1. orthorhombic Cs₂S₃(110)/tetragonal CuGaSe₂(101) interface: r2SCAN+rVV10 W_sep 0.390 J m⁻², minimum distance across the interface d_min 2.22 Å, interface dipole barrier -1.33 eV